Calculated properties

At the GGA-PBEsol level, Mg3IrO6 (R-3) (-2% isotropic strain within the (0001) plane) shows a density of states within about 0.4 eV of the Fermi level of 0.613 states/eV per atom, an energy relative to the unstrained cell of 6.561 meV/atom and a mean in-plane stress, positive in tension of -4.728 GPa.

At the r²SCAN level, TaCoIr (Cmmm) shows a density of states within about 0.4 eV of the Fermi level of 0.523 states/eV per atom and an energy relative to the Pmmm order of -34.67 meV/atom.

According to r²SCAN, TaCoSi (P42/mmc) has a density of states within about 0.4 eV of the Fermi level of 0.626 states/eV per atom and an energy relative to the F-43m order of 421.8 meV/atom.

At the GGA-PBEsol level, Ti2Cr2CN3 (Cmm2) (+1.5% [001] uniaxial strain) shows a density of states within about 0.4 eV of the Fermi level of 0.545 states/eV per atom, a largest spin moment on one atom of 1.980 μB, an energy relative to the unstrained cell of 3.045 meV/atom and a uniaxial stress, positive in tension of 7.350 GPa.

At the r²SCAN level, HfMnRhFe (P4/nmm) shows a density of states within about 0.4 eV of the Fermi level of 0.911 states/eV per atom, a spin polarisation near the Fermi level of 6.47 % and a largest spin moment on one atom of 3.552 μB.

At the r2SCAN+rVV10 level, Hf4SnSe8Te2 (P3m1) shows a density of states within about 0.4 eV of the Fermi level of 0.122 states/eV per atom.

At the r²SCAN level, CuAuLi8 (I41/a) (-1% isotropic strain within the (001) plane) shows a density of states within about 0.4 eV of the Fermi level of 0.340 states/eV per atom.

At the HSE level, Ba2Ir2Al7Ga (P2/m) shows a density of states within about 0.4 eV of the Fermi level of 0.281 states/eV per atom.

At the r²SCAN level, Sc2Pd2Ge3 (Cmcm) shows a density of states within about 0.4 eV of the Fermi level of 0.439 states/eV per atom.

According to r²SCAN, La6ZrNbBi10 (P-31m) has a density of states within about 0.4 eV of the Fermi level of 0.442 states/eV per atom.

According to GGA-PBEsol, Mn3Co2PtCu2 (Fmm2) (remark: doubtful) has a density of states within about 0.4 eV of the Fermi level of 0.974 states/eV per atom and a largest spin moment on one atom of 2.976 μB.

At the GGA-PBEsol level, M-europium orthotantalate shows a density of states within about 0.4 eV of the Fermi level of 1.059 states/eV per atom, a spin polarisation near the Fermi level of 99.77 % and a largest spin moment on one atom of 5.984 μB.